Simulation summary

## aluminium nitride (AlN)
a fit to the RPA's screening (on r2SCAN's bands) results
inverse range of the screening: 1.38 Å⁻¹

## molybdenum iron boride Mo<sub>3</sub>FeB<sub>3</sub> [Cmcm], (130) surface
r2SCAN meta-GGA results
remark: on (130), next to Fe and Mo
barrier to splitting adsorbed N2 in r2SCAN: 0.99 eV

## copper cadmium vanadium oxide CuCdVO<sub>4</sub> [Cmcm], (010) surface
r2SCAN+rVV10 results
semilocal electron affinity: 4.44 eV
semilocal ionisation energy: 5.62 eV

## Si2Te [Cmcm]
r2SCAN+rVV10 results
exfoliation energy: 20.3 meV/Å²
depth of a free layer's highest filled level below the vacuum's: 4.15 eV
net moment of a free layer: 0 μB per nm²
computed excess of a free layer's band gap over the crystal's: 0.00 eV
step in the vacuum level across a free layer: 0.00 eV

## magnesium orthogermanate (Mg<sub>2</sub>GeO<sub>4</sub>) [Pnma], neutral Mg vacancy defect, under magnesium-rich conditions
r2SCAN meta-GGA results
formation energy: 9.7 eV

## platinum telluride PtTe [R-3m]
r2SCAN+rVV10 results
exfoliation energy without the dispersion term: 18.6 meV/Å²

## lead nickel indium oxide PbNi<sub>2</sub>InO<sub>6</sub> [R3], neutral O vacancy defect
r2SCAN meta-GGA results
change of the net moment by a vacancy: 0.00 μB

## D022 VPd<sub>3</sub>
r2SCAN meta-GGA results
elongation of the equilibrium shape: 1
flatness of the equilibrium shape: 1.02
mean surface energy of the equilibrium shape: 1.78 J/m²
formation energy of a 5 nm particle: -0.072 eV per atom
sphericity of the equilibrium shape: 0.94
share of the equilibrium shape on {001}: 1.4 %